First-principles data

With hybrid DFT (HSE06), we obtain for an Au-on-Mg substitution in magnesium oxide (MgO) (charge 0, spin 1/2, about D4h symmetry, nucleus: Mg with 6 O at 1.93 to 2.13 Å, 4.3 Å from the atom with the most spin, mean of 2 alike) a magnesium-25 quadrupole coupling constant eQV_zz/h of -11.1 MHz, a nuclear quadrupole coupling asymmetry η of 0.00 and a spin-up minus spin-down electron count in the atom's Voronoi cell of -0.001 electrons.